Computed values

crystal & system & theory & remark & log10 k (k in s⁻¹) at 200 °C & log10 k (k in s⁻¹) at 300 °C & log10 k (k in s⁻¹) at 400 °C \\
\hline
inward migration of atomic oxygen at the (110) surface of tungsten & most weakly bound O adatom at a coverage of 10.5 atoms/nm² (6 per cell), the rest remaining adsorbed, from its most stable surface site to its most stable subsurface site within 2.15 Å of the surface & r2SCAN+rVV10 + harmonic transition-state theory on rescaled rev-vdW-DF2 geometries and vibrations & not checked against measurements; rough, as the saddle is mainly a motion of other atoms; the saddle leads to a state with another adatom moved & -29.2 & -21.8 & -16.7 \\
out-diffusion of fluorine at the (110) face of rhodium & θ_F = 1.6 nm⁻², IS: lowest subsurface minimum at depth ≤ 2.15 Å, FS: lowest on-surface minimum & r2SCAN+rVV10 + harmonic transition-state theory on rescaled rev-vdW-DF2 geometries and vibrations & not checked against measurements; a host atom moved far off its site; the saddle leads to a state with a displaced host atom & 8.0 & 8.8 & 9.4 \\